melt-quenched amorphous Al35.9Hf7.9O29.2N27 by r2SCAN+rVV10 (remark: a learned potential made the glass) -> mean Born charge (Al) 2.71 e, mean Born charge (Hf) 4.36 e, mean Born charge (N) -2.53 e, mean Born charge (O) -2.18 e
melt-quenched amorphous Si25.9Mg10.9Ca3.6O45.8N13.7 by r2SCAN+rVV10 (remark: a learned potential made the glass) -> mean Born charge (Ca) 2.41 e, mean Born charge (Mg) 2.06 e, mean Born charge (N) -2.10 e, mean Born charge (O) -1.81 e, mean Born charge (Si) 3.10 e
melt-quenched amorphous Al23Si14.1O62.8 by r2SCAN+rVV10 (remark: a learned potential made the glass) -> mean Born charge (Al) 2.77 e, mean Born charge (O) -1.73 e, mean Born charge (Si) 3.17 e
melt-quenched amorphous GeAsSe (atomic ratio Ge:As:Se = 14:20:66) by r2SCAN+rVV10 (remark: a learned potential made the glass) -> mean Born charge (As) 1.62 e, mean Born charge (Ge) 2.40 e, mean Born charge (Se) -1.00 e
amorphous Ti83Pb17 oxide by r2SCAN+rVV10 (remark: a learned potential made the glass) -> mean Born charge (O) -2.69 e, mean Born charge (Pb) 3.45 e, mean Born charge (Ti) 5.22 e
amorphous Si59Ba28Mg13 oxide by r2SCAN+rVV10 (remark: a learned potential made the glass) -> mean Born charge (Ba) 2.61 e, mean Born charge (Mg) 1.99 e, mean Born charge (O) -1.76 e, mean Born charge (Si) 3.08 e
melt-quenched amorphous Al26.1Ba17.4O56.5 by r2SCAN+rVV10 (remark: a learned potential made the glass) -> mean Born charge (Al) 2.49 e, mean Born charge (Ba) 2.61 e, mean Born charge (O) -1.95 e
amorphous Ge22Sb22Se34Te22 by r2SCAN+rVV10 (remark: a learned potential made the glass) -> mean Born charge (Ge) 2.25 e, mean Born charge (Sb) 2.88 e, mean Born charge (Se) -2.21 e, mean Born charge (Te) -1.77 e